Q: What does DFT (r2SCAN) give for Al4Ir6VTa (space group I4/mmm, no. 139) (+2.4% uniaxial strain along [001], other dimensions held) (remark: without LO-TO splitting)?
A: The highest phonon wavenumber at q = 0 (without LO–TO splitting) is 379 1/cm.

Q: What does DFT-PBEsol give for AlZnCu6 (space group P-6m2, no. 187)?
A: The cell volume per atom is 11.9 A^3/atom.

Task: estimate the PET-OMAD-S+D3(BJ) (machine-learned potential) result for PbMg4SiO8 (space group P3m1, no. 156).
Answer: lowest Γ-point phonon frequency excluding acoustic modes (imaginary reported as negative) -45.23 1/cm

Task: estimate the hybrid DFT (HSE06) result for GaHfCo2 (space group P4/mmm, no. 123) (+1.5% biaxial strain in the (001) plane).
Answer: lowest Γ-point phonon frequency excluding acoustic modes (imaginary reported as negative) 104.8 1/cm